Calculated properties

Formula  System  Method  Remark  Result
amorphous In-Ga oxide (In:Ga = 1:5)  O atom (bonded to 3 Ga; 2.84 Å from the defect) at an O vacancy (charge +2; the missing O was bonded to 3 Ga; nearest metals Ga at 2.1 Å, Ga at 2.4 Å, Ga at 3.0 Å, Ga at 3.1 Å and Ga at 3.6 Å)  r²SCAN  such values missed their lab check; a learned potential made the glass; includes a lasting rearrangement of the glass  ¹⁷O quadrupole coupling constant (C_Q) 4.81 MHz; quadrupole asymmetry parameter η 0.03
In-Zn-O in the amorphous phase (In:Zn at. ratio 5:1)  O atom (bonded to 3 In and 1 Zn at 2.09 to 2.16 Å), pristine structure from quench run 4  HSE06 on r²SCAN geometries  such values missed their lab check; a learned potential made the glass  ¹⁷O quadrupole coupling constant (C_Q) -3.24 MHz
amorphous In-Ga-Zn oxide (In:Ga:Zn = 2:3:1)  O atom (bonded to 3 In and 1 Zn; 3.53 Å from the defect) at interstitial H (charge -1; as a hydroxyl; nearest metals Zn at 2.3 Å, Zn at 2.4 Å, Ga at 2.5 Å, Ga at 2.6 Å and Zn at 2.7 Å)  HSE06 on r²SCAN geometries  such values missed their lab check; a learned potential made the glass; metals trap two of the electrons, and in HSE06 such forms are almost never as stable as charge +1  ¹⁷O quadrupole coupling constant (C_Q) -2.15 MHz
Ga-Zn-O in the amorphous phase (Ga:Zn at. ratio 5:1)  O atom (bonded to 3 Ga; 3.34 Å from the defect) at an O vacancy holding one H (charge +1; as H on metal; the missing O was bonded to 2 Ga and 1 Zn; nearest metals Ga at 1.6 Å, Zn at 2.3 Å, Ga at 2.8 Å, Ga at 2.8 Å and Ga at 3.2 Å)  HSE06 on r²SCAN geometries  such values missed their lab check; a learned potential made the glass  ¹⁷O quadrupole coupling constant (C_Q) 5.59 MHz
non-crystalline In–Ga–Zn oxide with [In]:[Ga]:[Zn] = 1:1:4  O atom (bonded to 1 In, 1 Ga and 1 Zn; 3.00 Å from the defect) at an O vacancy (charge +2; the missing O was bonded to 1 Ga and 3 Zn; nearest metals Ga at 1.8 Å, Zn at 2.0 Å, Zn at 2.3 Å, Zn at 2.5 Å and Ga at 2.9 Å)  HSE06 on r²SCAN geometries  such values missed their lab check; a learned potential made the glass  ¹⁷O quadrupole coupling constant (C_Q) 3.87 MHz
non-crystalline In–Ga–Zn oxide with [In]:[Ga]:[Zn] = 5:1:6  O atom (bonded to 4 Zn; 3.91 Å from the defect) at interstitial H (charge -1; as H on metal; nearest metals Zn at 1.7 Å, In at 1.9 Å, Zn at 2.2 Å, Zn at 3.3 Å and In at 3.5 Å)  r²SCAN  such values missed their lab check; a learned potential made the glass; usually not the lowest form at this charge  ¹⁷O quadrupole coupling constant (C_Q) 2.40 MHz; quadrupole asymmetry parameter η 0.71
non-crystalline In–Ga–Zn oxide with [In]:[Ga]:[Zn] = 3:1:1  O atom (bonded to 3 In and 1 Zn; 3.36 Å from the defect) at an O vacancy holding one H (charge -1; as H on metal; the missing O was bonded to 2 In and 2 Zn; nearest metals Zn at 1.9 Å, In at 2.2 Å, In at 2.3 Å, Zn at 2.3 Å and Zn at 3.0 Å)  HSE06 on r²SCAN geometries  such values missed their lab check; a learned potential made the glass; it may ionize in a larger cell; metals trap two of the electrons, and in HSE06 such forms are almost never as stable as charge +1  ¹⁷O quadrupole coupling constant (C_Q) 2.07 MHz
In-Ga-O in the amorphous phase (In:Ga at. ratio 2:1)  O atom (bonded to 1 In and 2 Ga; 2.92 Å from the defect) at an O vacancy (charge 0; the missing O was bonded to 2 In and 2 Ga; nearest metals Ga at 1.6 Å, Ga at 1.7 Å, In at 2.6 Å, In at 2.8 Å and Ga at 3.4 Å)  HSE06 on r²SCAN geometries  such values missed their lab check; a learned potential made the glass; includes a lasting rearrangement of the glass; the sign means little, as η is near 1  ¹⁷O quadrupole coupling constant (C_Q) 2.43 MHz
In-Zn-O in the amorphous phase (In:Zn at. ratio 1:5)  O atom (bonded to 1 In and 3 Zn at 1.94 to 2.24 Å) (the higher in coupling of 2 such), pristine structure from quench run 5  r²SCAN  such values missed their lab check; a learned potential made the glass  ¹⁷O quadrupole coupling constant (C_Q) -1.69 MHz; quadrupole asymmetry parameter η 0.81
amorphous Ga-Zn oxide (Ga:Zn = 1:1)  O atom (bonded to 2 Ga and 1 Zn at 1.81 to 1.95 Å) (the higher in coupling of 2 such), defect-free, quenched sample 7  r²SCAN  such values missed their lab check; a learned potential made the glass  ¹⁷O quadrupole coupling constant (C_Q) 5.21 MHz; quadrupole asymmetry parameter η 0.18
In-Zn-O in the amorphous phase (In:Zn at. ratio 1:3)  O atom (bonded to 2 In and 2 Zn at 2.01 to 2.28 Å), pristine structure from quench run 5  HSE06 on r²SCAN geometries  such values missed their lab check; a learned potential made the glass  ¹⁷O quadrupole coupling constant (C_Q) -1.54 MHz
non-crystalline In–Ga–Zn oxide with [In]:[Ga]:[Zn] = 3:2:1  O atom (bonded to 2 In and 2 Ga; 3.76 Å from the defect) at interstitial H (charge +1; as a hydroxyl; nearest metals In at 2.5 Å, Zn at 2.5 Å, Zn at 2.8 Å, In at 2.9 Å and In at 3.0 Å)  r²SCAN  such values missed their lab check; a learned potential made the glass  ¹⁷O quadrupole coupling constant (C_Q) 2.80 MHz; quadrupole asymmetry parameter η 0.87
non-crystalline In–Ga–Zn oxide with [In]:[Ga]:[Zn] = 1:2:1  O atom (bonded to 4 In; 2.87 Å from the defect) at an O vacancy (charge 0; the missing O was bonded to 2 In, 1 Ga and 1 Zn; nearest metals Zn at 1.7 Å, In at 2.1 Å, In at 2.1 Å, Ga at 2.5 Å and In at 3.3 Å)  LAK on r²SCAN geometries  such values missed their lab check; a learned potential made the glass  ¹⁷O quadrupole coupling constant (C_Q) -2.28 MHz
Ga2O3 with an amorphous structure  O atom (bonded to 3 Ga at 1.86 to 1.92 Å) (the higher in coupling of 2 such), pristine structure from quench run 7  r²SCAN  such values missed their lab check; a learned potential made the glass  ¹⁷O quadrupole coupling constant (C_Q) 7.38 MHz; quadrupole asymmetry parameter η 0.41
Ga-Zn-O in the amorphous phase (Ga:Zn at. ratio 2:1)  O atom (bonded to 2 Ga and 1 Zn; 3.00 Å from the defect) at an O vacancy (charge 0; the missing O was bonded to 3 Ga; nearest metals Ga at 1.4 Å, Ga at 2.2 Å, Ga at 2.8 Å, Zn at 3.3 Å and Ga at 3.3 Å)  r²SCAN  such values missed their lab check; a learned potential made the glass  ¹⁷O quadrupole coupling constant (C_Q) 3.72 MHz; quadrupole asymmetry parameter η 0.52
In-Zn-O in the amorphous phase (In:Zn at. ratio 2:1)  O atom (bonded to 2 In and 2 Zn; 3.64 Å from the defect) at interstitial H (charge -1; as H on metal; nearest metals In at 1.9 Å, In at 2.0 Å, Zn at 2.5 Å, Zn at 2.8 Å and In at 3.0 Å)  r²SCAN  such values missed their lab check; a learned potential made the glass; usually not the lowest form at this charge  ¹⁷O quadrupole coupling constant (C_Q) -1.89 MHz; quadrupole asymmetry parameter η 0.34
non-crystalline In–Ga–Zn oxide with [In]:[Ga]:[Zn] = 5:1:3  O atom (bonded to 3 In and 1 Zn at 2.01 to 2.18 Å), pristine structure from quench run 5  r²SCAN  such values missed their lab check; a learned potential made the glass  ¹⁷O quadrupole coupling constant (C_Q) -1.78 MHz; quadrupole asymmetry parameter η 0.38
non-crystalline In–Ga–Zn oxide with [In]:[Ga]:[Zn] = 1:4:1  O atom (bonded to 1 In and 2 Ga; 3.85 Å from the defect) at an O vacancy with one H 2.0 Å away (charge -1; as H on metal; the missing O was bonded to 1 In and 2 Ga; the metals nearest to the vacant site are Ga at 1.5 Å, In at 1.6 Å, Ga at 2.3 Å, Ga at 3.3 Å and Zn at 3.6 Å)  r²SCAN  such values missed their lab check; a learned potential made the glass; metals trap two of the electrons, and in HSE06 such forms are almost never as stable as charge +1  ¹⁷O quadrupole coupling constant (C_Q) 6.98 MHz; quadrupole asymmetry parameter η 0.14
amorphous In-Ga-Zn oxide (In:Ga:Zn = 1:3:6)  O atom (bonded to 1 In, 1 Ga and 2 Zn; 2.71 Å from the defect) at interstitial H (charge -1; as H on metal; nearest metals Ga at 1.6 Å, Ga at 2.0 Å, Ga at 2.9 Å, In at 3.0 Å and Zn at 3.3 Å)  r²SCAN  such values missed their lab check; a learned potential made the glass; usually not the lowest form at this charge  ¹⁷O quadrupole coupling constant (C_Q) 2.78 MHz; quadrupole asymmetry parameter η 0.80
In-Ga-O in the amorphous phase (In:Ga at. ratio 1:2)  O atom (bonded to 2 In and 2 Ga at 1.87 to 2.34 Å), pristine structure from quench run 5  HSE06 on r²SCAN geometries  such values missed their lab check; a learned potential made the glass  ¹⁷O quadrupole coupling constant (C_Q) -2.79 MHz
Ga-Zn-O in the amorphous phase (Ga:Zn at. ratio 1:5)  O atom (bonded to 1 Ga and 2 Zn at 1.82 to 1.97 Å) (the higher in coupling of 2 such), pristine structure from quench run 4  r²SCAN  such values missed their lab check; a learned potential made the glass  ¹⁷O quadrupole coupling constant (C_Q) 5.66 MHz; quadrupole asymmetry parameter η 0.11
amorphous In-Ga-Zn oxide (In:Ga:Zn = 4:2:3)  O atom (bonded to 1 In, 1 Ga and 1 Zn; 3.23 Å from the defect) at an O vacancy with one H 3.7 Å away (charge -1; as H on metal; the missing O was bonded to 1 In, 1 Ga and 2 Zn; the metals nearest to the vacant site are Zn at 1.6 Å, In at 2.0 Å, In at 2.2 Å, Zn at 2.3 Å and Ga at 3.0 Å)  r²SCAN  such values missed their lab check; a learned potential made the glass; it may ionize in a larger cell; metals trap two of the electrons, and in HSE06 such forms are almost never as stable as charge +1  ¹⁷O quadrupole coupling constant (C_Q) 5.85 MHz; quadrupole asymmetry parameter η 0.18
non-crystalline In–Ga–Zn oxide with [In]:[Ga]:[Zn] = 2:1:1  O atom (bonded to 2 In and 1 Ga; 3.63 Å from the defect) at an O vacancy with one H 3.7 Å away (charge -1; as H on metal; the missing O was bonded to 1 In, 1 Ga and 1 Zn; the metals nearest to the vacant site are In at 2.2 Å, In at 2.6 Å, Ga at 3.3 Å, Zn at 3.6 Å and Ga at 3.8 Å)  LAK on r²SCAN geometries  such values missed their lab check; a learned potential made the glass; it may ionize in a larger cell; metals trap two of the electrons, and in HSE06 such forms are almost never as stable as charge +1; includes a lasting rearrangement of the glass  ¹⁷O quadrupole coupling constant (C_Q) 4.05 MHz
non-crystalline In–Ga–Zn oxide with [In]:[Ga]:[Zn] = 1:1:2  O atom (bonded to 2 In and 2 Zn; 3.67 Å from the defect) at interstitial H (charge -1; as a hydroxyl; nearest metals Zn at 2.2 Å, In at 2.4 Å, Zn at 2.4 Å, Zn at 2.7 Å and Zn at 3.0 Å)  LAK on r²SCAN geometries  such values missed their lab check; a learned potential made the glass; it may ionize in a larger cell; metals trap two of the electrons, and in HSE06 such forms are almost never as stable as charge +1; the sign means little, as η is near 1  ¹⁷O quadrupole coupling constant (C_Q) 2.59 MHz
non-crystalline In–Ga–Zn oxide with [In]:[Ga]:[Zn] = 10:1:1  O atom (bonded to 3 In and 1 Zn; 3.30 Å from the defect) at interstitial H (charge +1; as a hydroxyl; nearest metals Zn at 2.5 Å, In at 2.7 Å, In at 2.8 Å, In at 2.8 Å and In at 3.4 Å)  r²SCAN  such values missed their lab check; a learned potential made the glass  ¹⁷O quadrupole coupling constant (C_Q) 2.36 MHz; quadrupole asymmetry parameter η 0.74
non-crystalline In–Ga–Zn oxide with [In]:[Ga]:[Zn] = 2:1:3  O atom (bonded to 4 Zn; to 1 In and 4 Zn without the defect; 2.83 Å from the defect) at interstitial H (charge -1; as a hydroxyl; nearest metals Ga at 2.3 Å, In at 2.7 Å, Zn at 2.7 Å, In at 2.9 Å and In at 3.0 Å)  HSE06 on r²SCAN geometries  such values missed their lab check; a learned potential made the glass; the structure isn't a minimum in HSE06; it may ionize in a larger cell; metals trap two of the electrons, and in HSE06 such forms are almost never as stable as charge +1; the sign means little, as η is near 1  ¹⁷O quadrupole coupling constant (C_Q) -1.86 MHz
In-Ga-O in the amorphous phase (In:Ga at. ratio 3:1)  O atom (neighbours Ga at 1.85 Å (which has 4 O), Ga at 1.94 Å (5 O), In at 2.09 Å (5 O); 2.83 Å from the defect) at an O vacancy holding one H (charge +1; as H on metal; the missing O was bonded to 3 In; nearest metals In at 2.2 Å, In at 2.5 Å, In at 2.6 Å, In at 2.8 Å and Ga at 3.0 Å)  LAK on r²SCAN geometries  such values missed their lab check; a learned potential made the glass  ¹⁷O quadrupole coupling constant (C_Q) 5.31 MHz; quadrupole asymmetry parameter η 0.09
In-Zn-O in the amorphous phase (In:Zn at. ratio 1:2)  O atom (neighbours Zn at 1.92 Å (which has 3 O), In at 2.10 Å (5 O), Zn at 2.11 Å (5 O), In at 2.19 Å (5 O); 2.94 Å from the defect) at an O vacancy holding one H (charge +1; as H on metal; the missing O was bonded to 1 In and 3 Zn; nearest metals Zn at 1.9 Å, Zn at 1.9 Å, In at 2.4 Å, Zn at 2.8 Å and In at 3.0 Å)  r²SCAN  such values missed their lab check; a learned potential made the glass; includes a lasting rearrangement of the glass  ¹⁷O quadrupole coupling constant (C_Q) 1.20 MHz; quadrupole asymmetry parameter η 0.82
non-crystalline In–Ga–Zn oxide with [In]:[Ga]:[Zn] = 4:1:1  O atom (bonded to 2 In and 1 Zn; 2.57 Å from the defect) at an O vacancy holding one H (charge +1; as H on metal; the missing O was bonded to 3 In; nearest metals In at 2.1 Å, In at 2.2 Å, In at 2.2 Å, In at 3.0 Å and In at 3.5 Å)  r²SCAN  such values missed their lab check; a learned potential made the glass  ¹⁷O quadrupole coupling constant (C_Q) 6.42 MHz; quadrupole asymmetry parameter η 0.34
amorphous In-Ga oxide (In:Ga = 1:1)  O atom (bonded to 3 In and 1 Ga at 1.85 to 2.51 Å), defect-free, quenched sample 6  r²SCAN  such values missed their lab check; a learned potential made the glass  ¹⁷O quadrupole coupling constant (C_Q) -3.84 MHz; quadrupole asymmetry parameter η 0.50
In2O3 with an amorphous structure  O atom (bonded to 4 In; 3.18 Å from the defect) at interstitial H (charge +1; as a hydroxyl; nearest metals In at 2.6 Å, In at 2.7 Å, In at 2.7 Å, In at 2.9 Å and In at 2.9 Å)  HSE06 on r²SCAN geometries  such values missed their lab check; a learned potential made the glass  ¹⁷O quadrupole coupling constant (C_Q) 1.74 MHz
amorphous In-Ga-Zn oxide (In:Ga:Zn = 3:1:2)  O atom (bonded to 2 In and 1 Ga; 2.68 Å from the defect) at an O vacancy with one H 2.0 Å away (charge -1; as H on metal; the missing O was bonded to 3 In; the metals nearest to the vacant site are In at 1.7 Å, In at 1.7 Å, In at 2.2 Å, Ga at 3.6 Å and Ga at 3.6 Å)  HSE06 on r²SCAN geometries  such values missed their lab check; a learned potential made the glass; metals trap two of the electrons, and in HSE06 such forms are almost never as stable as charge +1  ¹⁷O quadrupole coupling constant (C_Q) 4.61 MHz